[MACE-MPA-0 (machine-learned potential)] Ti2Hf3Nb2C7 (Imm2), (001) in-plane biaxial strain of +1.5%: volume = 11.9 Å³/atom